Crystal; Space group; Case; Theory; Remark; Result
stibioclaudetite (SbAsO3); P21/c; (010) surface; HSE06, as a correction to r2SCAN+rVV10; -; "ionization potential from the HSE06 hybrid functional 6.21 eV; EA (HSE06) 1.75 eV"
lithium antimony hexafluoride (LiSbF₆); R-3; (01-12) facet; HSE06, as a correction to r2SCAN+rVV10; -; "ionization potential from the HSE06 hybrid functional 12.40 eV; HSE06 electron affinity of the most stable surface 4.64 eV"
Hf(CN2)2; Pbcn; (010) surface; HSE06, as a correction to r2SCAN+rVV10; -; "ionization potential from the HSE06 hybrid functional 7.53 eV; HSE06 electron affinity of the most stable surface 3.40 eV"
YVO3; Pnma; (100) surface; HSE06, as a correction to r2SCAN+rVV10; about 0.8 eV less on a face of like energy; "ionization potential from the HSE06 hybrid functional 4.90 eV; HSE06 electron affinity of the most stable surface 2.57 eV"
GaKSb₄(001) slab; Pnma; -; HSE06, as a correction to r2SCAN+rVV10; from the mean of two faces 1.3 eV apart; "ionization potential from the HSE06 hybrid functional 3.98 eV; HSE06 electron affinity of the most stable surface 3.22 eV"
CdMgS₄Zn₂(102) slab; I-4; against: Si; HSE06, as a correction to r2SCAN+rVV10; -; "ionization potential from the HSE06 hybrid functional 6.87 eV; EA (HSE06) 3.60 eV"
Al₂GaN₃(101) slab; Cm; -; HSE06, as a correction to r2SCAN+rVV10; -; "ionization potential from the HSE06 hybrid functional 6.57 eV; EA (HSE06) 1.85 eV"
GeO₄Ti(100) slab; Cmmm; -; HSE06, as a correction to r2SCAN+rVV10; -; "ionization potential from the HSE06 hybrid functional 8.65 eV; HSE06 electron affinity of the most stable surface 5.73 eV"
ilmenite-type MnO₃Zn(0001) slab; -; -; HSE06, as a correction to r2SCAN+rVV10; -; "ionization potential from the HSE06 hybrid functional 7.18 eV; HSE06 electron affinity of the most stable surface 3.80 eV"
chalcopyrite lithium gallium ditelluride(110) slab; -; -; HSE06, as a correction to r2SCAN+rVV10; about 0.4 eV less on a face of like energy; "ionization potential from the HSE06 hybrid functional 5.90 eV; EA (HSE06) 3.40 eV"
O₄TiV₂(201) slab; Cmmm; -; HSE06, as a correction to r2SCAN+rVV10; -; "ionization potential from the HSE06 hybrid functional 3.87 eV; HSE06 electron affinity of the most stable surface 2.52 eV"
thallium bismuth ditelluride (TlBiTe₂); R-3m; (10-14) facet; HSE06, as a correction to r2SCAN+rVV10; -; "ionization potential from the HSE06 hybrid functional 4.48 eV; EA (HSE06) 3.95 eV"